Computed values

At the r2SCAN level, Nb₃ZnN (Cmcm) shows a mean Bader basin volume (Nb) of 15.2 Å³, a mean Bader basin volume (Zn) of 16.5 Å³ and a mean Bader basin volume (N) of 10.1 Å³.
According to r2SCAN, Ba4PdGa3 (Pmm2) has a mean Bader basin volume (Ba) of 33.4 Å³, a mean Bader basin volume (Pd) of 35.2 Å³ and a mean Bader basin volume (Ga) of 34.5 Å³.
According to r2SCAN, NaYP₂O₇ (P2₁) has a mean Bader basin volume (Na) of 8.9 Å³, a mean Bader basin volume (Y) of 12.8 Å³, a mean Bader basin volume (P) of 2.8 Å³ and a mean Bader basin volume (O) of 17.1 Å³.
According to r2SCAN, CaPd₈Al₄ (I4/mmm) has a mean Bader basin volume (Ca) of 12.6 Å³, a mean Bader basin volume (Pd) of 20.4 Å³ and a mean Bader basin volume (Al) of 7.0 Å³.
According to r2SCAN, La5NiAg4 (P4/mmm) has a mean Bader basin volume (La) of 24.4 Å³, a mean Bader basin volume (Ni) of 23.8 Å³ and a mean Bader basin volume (Ag) of 29.8 Å³.
According to r²SCAN+rVV10, HfOSCl₆ (P2₁/c) has a mean Bader basin volume (Hf) of 11.4 Å³, a mean Bader basin volume (O) of 15.5 Å³, a mean Bader basin volume (S) of 13.3 Å³ and a mean Bader basin volume (Cl) of 30.7 Å³.
According to r²SCAN+rVV10, C₁₅H₁₇NO₃ (P2₁) has a mean Bader basin volume (C) of 9.4 Å³, a mean Bader basin volume (H) of 6.6 Å³, a mean Bader basin volume (O) of 16.4 Å³ and a mean Bader basin volume (N) of 11.0 Å³.
According to r2SCAN, K₂TlPaF₈ (I4̄m2) has a mean Bader basin volume (K) of 19.3 Å³, a mean Bader basin volume (Tl) of 28.2 Å³, a mean Bader basin volume (Pa) of 14.9 Å³ and a mean Bader basin volume (F) of 15.6 Å³.